Calculated properties

compound & space group & case & method & remark & result \\
\hline
sodium zinc arsenide Na$_4$ZnAs$_2$ & No. 166 & (0001) in-plane biaxial strain of -1.6% & DFT (r2SCAN) & without LO-TO splitting & maximum zone-center phonon frequency (no LO-TO splitting) 337 1/cm \\
BaMgPd$_2$In$_2$ intermetallic & No. 164 & - & r2SCAN-L & - & DOS within ~0.2 eV of E$_F$ 0.548 states/eV per atom \\
TiAuAl$_2$ intermetallic & No. 123 & - & hybrid DFT (HSE06) & - & min. optical phonon freq. at Γ (imag. as negative) 134.6 1/cm \\
CdZn2S3 & I-4m2 & - & DFT-PBEsol & - & cell volume per atom 20.9 Å³ per atom \\
Bi$_2$Mg$_2$S$_4$BrCl & No. 8 & - & vdW-DF-cx & - & cell volume per atom 22.8 Å³ per atom \\
NiAs-type magnesium telluride & No. 194 & under +4.5% shear between [1$\bar{1}$00] and [11$\bar{2}$0] & r2SCAN+D3(BJ)-ATM & - & min. optical phonon freq. at Γ (imag. as negative) 94.37 1/cm; average high-frequency dielectric constant 7.602; directionally averaged long-wavelength refractive index 2.757 \\
calcium yttrium indium carbide CaY$_2$InC & No. 123 & - & DFT (r2SCAN) & doubtful & bare c-axis plasma frequency ω$_p$,c 2.105 eV; ρ$_0$ × λ (∥ c) 26.71 10⁻¹⁶ Ω m² \\
CdZn3S4 & Amm2 & -0.8% biaxial strain in the (001) plane & DFT-PBEsol & without LO-TO splitting & maximum zone-center phonon frequency (no LO-TO splitting) 334 1/cm \\
Sr$_2$AgGa intermetallic & No. 225 & - & DFT-PBEsol & - & elastic Debye temperature θ$_D$ 198.3 K \\
CaIrRuSn$_2$ intermetallic & No. 119 & - & DFT-PBEsol & without LO-TO splitting & maximum zone-center phonon frequency (no LO-TO splitting) 241 1/cm \\
TiNb$_2$SiC$_4$ & No. 156 & - & hybrid DFT (HSE06) & - & heat of formation -0.05 eV/atom \\
Fe4HfSi3 & P4/mmm & -3% biaxial strain in the (001) plane, other dimensions held & SCAN & doubtful: the average over energy may be far from the value at the Fermi level itself, and can even change the other way & DOS within ~0.2 eV of E$_F$ 0.212 states/eV per atom \\
RbTaO3 & Pm-3m & on the lattice of KTaO3 & DFT-PBEsol & doubtful: two programs disagree under PBEsol & min. optical phonon freq. at Γ (imag. as negative) 83.60 1/cm \\
HgCd$_4$S$_4$Te & No. 44 & - & Stillinger-Weber (force field) & - & min. optical phonon freq. at Γ (imag. as negative) 50.34 1/cm \\
V$_2$CSe$_2$ & No. 166 & - & HSE12s & - & DOS within ~0.2 eV of E$_F$ 0.261 states/eV per atom \\
AlBr$_2$I & No. 2 & - & r2SCAN+D3(BJ) & without LO-TO splitting & maximum zone-center phonon frequency (no LO-TO splitting) 454 1/cm \\